Calculated properties

MgCuP (space group P6_3/mmc) by PET-OMat-S (machine-learned potential) (remark: without LO-TO splitting) => highest zone-center phonon 324 cm-1
cubic TiO2 (space group Fm-3m) by LDA (remark: doubtful: it includes the strain energy of another functional's geometry) => energy relative to the anatase structure 214.1 meV/atom
SiGeO4 (space group Cmmm) by vdW-DF-C09 => calculated band gap 2.48 eV
HfMoC (space group P3m1) by LDA => volume 13.5 Å³/atom
Li3Zn2 (space group R-3m) by r²SCAN => formation energy -0.16 eV/atom
rock-salt CaS (space group Fm-3m) by LDA => electron effective mass 0.38 m_e
B2 MgLa by PBEsol => electrons' mean free path at 300 K 3.773 nm
IrCuAl3 (space group P3m1) by PET-OMat-S (machine-learned potential) => formation energy -0.59 eV/atom